crystal	symmetry	case	functional	remark	result
HfO2 in non-crystalline form	-	reaction Hf-O + H2S → Hf-SH + H-O of one molecule with one Hf-O bond, attack at the Hf of one HfO5 unit, 2.01 Å bond taken as typical, leaving O shared by 3 Hf at 104° and 137° to this bond	r2SCAN+rVV10	a learned potential made the glass; other bonds change too	zero-point correction to the energy of the molecule beside the bond before it reacts (relative to the free gas and the empty glass) 0.19 eV
rock salt-type GaN:Ca,Sn (16.7% Ca, 16.7% Sn, relative to all cations)	-	cell and ions relaxed to zero stress, single Ga32Ca8Sn8N48 SQS cell	r2SCAN+rVV10	-	volume per cation site 22.81 Å³
wurtzite GaN	-	Mn atom occupying a Ga lattice site paired with a F atom occupying a N lattice site, charge +2, Cs symmetry, atom: the defect's F, with 3 Ga and 1 Mn as neighbours	RPBE at r2SCAN's lattice	-	single-atom (Einstein) wavenumber (stiffest axis, with all other atoms held) 253 cm-1
2H-MoTe2 (P63/mmc) with I on 2.08% of the Te sites (5.4×10²⁰ cm⁻³)	-	bulk layered crystal, periodic array of neutral dopants, at the undoped r2SCAN+rVV10 lattice, no spin-orbit coupling	TASK on r2SCAN+rVV10 geometries	the same calculation in HSE06 missed its lab check	calculated change in the band gap (undoped host with as many electrons in jellium) -0.008 eV
As dangling bond (backed by one Al, one Ga and one In) near the interface of Al2O3 on As-terminated In0.5Ga0.5As(001)	-	1.0 Å into the In0.5Ga0.5As from interface 2, the lower As-terminated (001) face of In0.5Ga0.5As against Al2O3, total charge 0, reaction: As-H → bare As + H on a nearby anion	r2SCAN + transition-state theory with a kT/h prefactor	one path at one site in one model; may include a change elsewhere in the stack; more than one step, with one saddle converged; not checked against measurements	log10 of the zero-point-corrected forward rate per second (at 125 °C) 1.8; log10 of the zero-point-corrected forward rate per second (at 400 °C) 6.6; log10 of the zero-point-corrected reverse rate per second (at 125 °C) 8.2; log10 of the zero-point-corrected reverse rate per second (at 400 °C) 10.3
diamond cubic Si	-	substitutional Zn impurity paired with a substitutional Pt impurity, charge -1, spin 1/2, about Cs symmetry, nucleus: Si with 1 Pt at 2.34 Å and 3 Si at 2.35 to 2.36 Å, 2.34 Å from the atom with the most spin	DD-PBE0 on HSE06 geometries	sensitive to the k-mesh	net spin on the atom (in its Voronoi cell) 0.171 electrons
O vacancy with added H and Cl near the interface of Si4O5N2 on Si(001)	-	0.3 angstroms inside the Si4O5N2 (amorphous) from interface 1	r2SCAN	one site in one model; one charge is only metastable; its depth differs with its charge; the same calculation in HSE06 missed its lab check	transition level above valence band of Si (+1/0) -1.36 eV
zircon-type HfSiO4	-	interstitial Pt atom	r2SCAN with HSE06 band edges	a lower state may be missing; a charge may not be stable	zero phonon line (electron capture at charge +1) 4.30 eV; relaxation energy (electron capture at charge +1) 1.60 eV; mean phonon energy (electron capture at charge +1) 62 meV; lower bound on the Huang Rhys factor (electron capture at charge +1) 25.8; classical barrier to nonradiative capture (electron capture at charge +1) 1.14 eV; emission width at 300 K (electron capture at charge +1) 0.81 eV
transition state of the gas-phase ligand exchange Rh(C2H4)2(acac) + GeH4 → RhH(C2H4)2 + GeH3OC(CH3)(CHC(CH3)(O))	-	singlet path, step 1 of 2; acac: acetylacetonate	ωB97X-D3(BJ)	-	Rh-O distance (bond that the reaction breaks) 2.04 Å; Rh-O Mayer bond order (bond that the reaction breaks) 0.78; Ge-H distance (bond that the reaction breaks) 1.70 Å; Ge-H Mayer bond order (bond that the reaction breaks) 0.52; Rh-H distance (bond that the reaction forms) 1.67 Å; Rh-H Mayer bond order (bond that the reaction forms) 0.43
a Ge dangling bond (backed by two Si and one Ge) near the interface of SiO2 on relaxed Si0.25Ge0.75(001)	-	1.4 Å into the Si0.25Ge0.75 from interface 1, total charge 0, reaction: Ge• + HCl → Ge-Cl + H	r2SCAN + harmonic transition-state theory	one path at one site in one model; the released atom ends up bonded, not free; only H's modes are counted; no tunnelling; not checked against measurements	kinetic isotope effect on the forward rate, hydrogen over deuterium (at 125 °C) 3.7; kinetic isotope effect on the forward rate, hydrogen over deuterium (at 400 °C) 2.3; kinetic isotope effect on the reverse rate, hydrogen over deuterium (at 125 °C) 2.7; kinetic isotope effect on the reverse rate, hydrogen over deuterium (at 400 °C) 1.9
pristine p(2×2)-reconstructed Si0.5Ge0.5(100) slab with tilted dimers after O adsorption at 1.6 per nm²	-	removal of one surface atom as GeO(g), surface unit cell of 1.23 nm²	rev-vdW-DF2//r2SCAN+rVV10	not checked against measurements; a rebuilt layer, which a real surface needn't reach; an upper bound; one random arrangement of the alloy	removal energy (at the easiest site found, with any ligands taken from the surface) 4.23 eV
bixbyite In2O3	Ia-3	Mg atom occupying an In lattice site, at the In site with 6 O neighbors (average distance 2.19 Å), spin moment 1 μB in the 0 charge state and 0 μB in the -1 charge state, with the -1 charge state in a metastable structure	r2SCAN + one-dimensional multiphonon theory with HSE06 coupling	the same atoms are lower as another defect; such values missed their lab check badly, and real capture can be far faster	direct multiphonon capture cross-section at 300 K (electron capture at charge 0) 2.6e-18 cm²